{"compound": "double perovskite Cs₂NaTbCl₆", "method": "r2SCAN+rVV10", "formation energy [eV/atom]": -2.54}
{"compound": "MgAl₂S₄", "space_group": "Cccm, #66", "method": "DFT (r2SCAN)", "formation energy [eV/atom]": -1.24}
{"compound": "TaMo₇", "space_group": "Immm, #71", "method": "DFT (r2SCAN)", "formation energy [eV/atom]": -0.07}
{"compound": "HAsO₃", "space_group": "P2₁/c, #14", "method": "hybrid DFT (HSE06)", "formation energy [eV/atom]": -1.11}
{"compound": "Tl₃NbSe₄", "space_group": "I4̄3m, #217", "method": "HSEsol", "formation energy [eV/atom]": -0.62}
{"compound": "CaHg₂", "space_group": "P6/mmm, #191", "method": "DFT (r2SCAN)", "formation energy [eV/atom]": -0.53, "lab value": "CaHg2 (phase not stated): formation enthalpy = -169 kJ/mol (298 K, Knudsen effusion mass spectrometry)"}
{"compound": "CaCuIn5", "space_group": "P4/mmm", "method": "DFT (r2SCAN)", "formation energy [eV/atom]": -0.25}
{"compound": "CsBaCoF6", "space_group": "F-43m", "method": "r2SCAN+U", "formation energy [eV/atom]": -3.06}
{"compound": "TbTiO3F", "space_group": "P21/c", "method": "HSEsol", "formation energy [eV/atom]": -3.72}
{"compound": "Zr₅Ga₄", "space_group": "P6₃/mcm, #193", "method": "r2SCAN+rVV10", "formation energy [eV/atom]": -0.63}
{"compound": "Zr₃Ni₄Si₄", "space_group": "Immm, #71", "method": "DFT (r2SCAN)", "formation energy [eV/atom]": -0.91}
{"compound": "Sc₂Ni₃", "space_group": "I4/mmm, #139", "method": "DFT (r2SCAN)", "formation energy [eV/atom]": -0.34}
{"compound": "Bi3Te4", "space_group": "R-3m", "method": "r2SCAN+rVV10", "formation energy [eV/atom]": -0.19}
{"compound": "AgMgGaSe₃", "space_group": "Cm, #8", "method": "DFT (r2SCAN)", "formation energy [eV/atom]": -0.82}
{"compound": "MgIn₂H₂F₆", "space_group": "C2/m, #12", "system": "no spin", "method": "r2SCAN+rVV10", "formation energy [eV/atom]": -2.35}
{"compound": "Ca3Zr2O7", "space_group": "Cmc21", "method": "DFT (r2SCAN)", "formation energy [eV/atom]": -3.51}